{"formula": "F-doped Σ3 (112)[1-10] symmetric tilt grain boundary of fcc Cu", "case": "one solute atom per 0.63 nm²", "xc": "r2SCAN meta-GGA", "remark": "not checked against measurements", "free-surface segregation energy, ΔE_seg^FS, relative to substitutional solute in bulk Cu, with the solute where cleavage leaves it (negative = segregation favored) [eV]": -2.15}